Q: What does LDA give for BiAuO3 in Ama2?
A: The me* is 1.12 m₀.